{"compound": "barium strontium zirconium oxide (Ba3Sr3ZrO8)", "space_group": "C2/m, monoclinic", "method": "DFT (LDA)", "remark": "doubtful: it includes the strain energy of another functional's geometry", "alloy formation enthalpy from the Fm-3m parent compounds Sr6ZrO8 and Ba6ZrO8 [meV atom⁻¹]": 32.66}